YAl3O6 [C2/m] | vdW-DF | calculated direct gap Eg,dir: 4.747 eV
Al3P2As [Pmm2], [001]–[100] shear strain: +1.2% | HSE06@PBE | calculated direct gap Eg,dir: 2.127 eV